Computed values

hexagonal Ti3Si (30-31) surface [P63/mmc, #194] by r2SCAN meta-GGA → work function 4.05 eV
tetragonal ZnAgPd2 (110) surface [P4/mmm, #123] by r2SCAN meta-GGA → work function 4.60 eV
orthorhombic Al4Ru2Si (001) surface [Pnma, #62] by r2SCAN meta-GGA → work function 4.61 eV
cubic NiFe2Si (211) surface [Fm-3m, #225] by r2SCAN meta-GGA → work function 4.50 eV
tetragonal MgLa2C4 (102) surface [P4/mbm, #127] by r2SCAN meta-GGA → work function 2.51 eV
orthorhombic BeYC5 (100) surface [Amm2, #38] by r2SCAN meta-GGA → work function 3.21 eV
trigonal SnGa3NaP4 (11-20) surface [P3m1, #156] by r²SCAN+rVV10 → work function 4.64 eV
hexagonal Tc2Cr3C4 (10-10) surface [P63/mmc, #194], NM calculation by r2SCAN meta-GGA → work function 4.87 eV
TiTaB2 [I41md], (110) surface by r2SCAN meta-GGA → work function 4.22 eV
tetragonal ZrMgSb (001) surface [I4/mmm, #139] by r2SCAN meta-GGA → work function 3.50 eV
rhombohedral Bi2Po5 (10-17) surface [R-3m, #166] by r²SCAN+D4 → work function 4.52 eV
trigonal Al2MoHf3 (11-20) surface [P-3m1, #164] by r2SCAN meta-GGA → work function 4.41 eV
TaNb6Al [Pmm2], (210) surface by r2SCAN meta-GGA → work function 4.12 eV
tetragonal ordered In2.5Ga0.5Pb2 (211) surface [P4/m, #83] by r2SCAN meta-GGA → work function 3.91 eV
cubic CuGe2 (110) surface [Fm-3m, #225] by r2SCAN meta-GGA → work function 4.71 eV
DyAlB4 [Pbam], (011) surface by r2SCAN meta-GGA → work function 3.78 eV
orthorhombic AlZnNi3Ge5 (001) surface [Immm, #71], NM calculation by DFT (PBEsol) → work function 4.34 eV
orthorhombic Be8EuAs2P4 (107) surface [Immm, #71] by r²SCAN+rVV10 → work function 3.80 eV
tetragonal Cu2Nb3Ti2 (110) surface [I4/mmm, #139] by r2SCAN meta-GGA → work function 4.54 eV
rhombohedral PbBa2SbO6 (0001) surface [R-3, #148] by r2SCAN meta-GGA → work function 3.58 eV
Y3O [R-3c], (11-20) surface by r2SCAN meta-GGA → work function 3.14 eV
rhombohedral Hf6O (11-26) surface [R-3, #148] by r2SCAN meta-GGA → work function 3.45 eV
TaMo2Si6 [I4/mmm], (103) surface by r2SCAN meta-GGA → work function 5.02 eV
cubic Re2MoTa (211) surface [Fm-3m, #225] by r2SCAN meta-GGA → work function 4.27 eV